Compound; Symmetry; Method; Calculated minimum direct band gap [eV]; Harmonic mean of the directional hole effective masses [m_0]
orthorhombic In2Ga3BAs6; Pmm2; HSE06; 0.710; 0.134